DFT results

r²SCAN predicts that Ra3Sc4O9 (R-3m, No. 166) has a net moment of 0.00 μB/atom.
r2SCAN+rVV10 predicts that Li2Mg3Cl8 (C2/m, No. 12) has a net moment of 0.00 μB/atom.
r²SCAN predicts that Na2Pt3Ga5 (Ibam) has a net moment of 0.00 μB/atom.
r²SCAN gives Mg2WPt9 (P4/mmm, No. 123) a net moment of 0.00 μB/atom.
r2SCAN+rVV10 gives InSnBr3 (R3c) a net moment of 0.00 μB/atom.
r²SCAN gives Mg2V4O9 (C2/c) a net moment of 0.40 μB/atom.
r2SCAN+rVV10 gives BaPd2Zn2 (Fddd, No. 70) a net moment of 0.00 μB/atom.
r²SCAN gives Nd2Ni2Rh (Cmce) (remark: 4f moments left out) a net moment of 0.00 μB/atom.
r²SCAN predicts that NdMg12 (I4/mmm, No. 139) (remark: 4f moments left out) has a net moment of 0.00 μB/atom.
r²SCAN predicts that Cs2HfS3 (Cmcm, No. 63) has a net moment of 0.00 μB/atom.
r²SCAN predicts that Hf3Pd12Zn (P4/mmm, No. 123) has a net moment of 0.00 μB/atom.
r²SCAN gives Cu3Ag (P4/nmm, No. 129) a net moment of 0.00 μB/atom.
HSE06 gives AgO (P21/c) a net moment of 0.00 μB/atom.
r2SCAN+rVV10 predicts that Na5YO4 (Immm) has a net moment of 0.00 μB/atom.
r²SCAN gives NaMgP (P4/nmm) a net moment of 0.00 μB/atom.
r2SCAN+U gives 9R-barium manganite (R-3m, No. 166) a net moment of 0.00 μB/atom.
r2SCAN+rVV10 gives TiSn2 (Fddd, No. 70) a net moment of 0.00 μB/atom.
r²SCAN predicts that Ta2Mo (I4/mmm, No. 139) has a net moment of 0.00 μB/atom.
r2SCANh predicts that Sc3MoN4 (P2/c, No. 13) has a net moment of 0.00 μB/atom.
r2SCAN+U gives Sr7Cu16VO24 (P1) (remark: the magnetic order is undecided) a net moment of 0.06 μB/atom.
r2SCAN+U gives Sr7Cu16ZnO24 (C2, No. 5) a net moment of 0.00 μB/atom.
r²SCAN predicts that Mg7Pt2Au2 (I4/mmm, No. 139) has a net moment of 0.00 μB/atom.
r²SCAN predicts that MnNb2Te6 (C2/m, No. 12) (remark: the magnetic order is undecided) has a net moment of 0.00 μB/atom.
r²SCAN predicts that alpha-PdSn2 has a net moment of 0.00 μB/atom.
PBEsol predicts that InAlO2 (R-3m, No. 166) has a net moment of 0.00 μB/atom.
r2SCAN+D4 gives Bi2TiO5 (Cmc21, No. 36) a net moment of 0.00 μB/atom.
r2SCAN+rVV10 gives rubidium pentasulfide (P212121, No. 19) a net moment of 0.00 μB/atom.
r2SCAN+rVV10 predicts that Pa2Ir6B (Fm-3m, No. 225) has a net moment of 0.00 μB/atom.
r²SCAN predicts that NaLaSn (P63/mmc, No. 194) has a net moment of 0.00 μB/atom.
r2SCANh predicts that iron(II) perrhenate (C2/m, No. 12) has a net moment of 0.36 μB/atom.
HSE06 predicts that Li2Zn2W2O9 (P-3c1, No. 165) has a net moment of 0.00 μB/atom.
r²SCAN gives Rb2CdGeTe4 (I-42m, No. 121) a net moment of 0.00 μB/atom.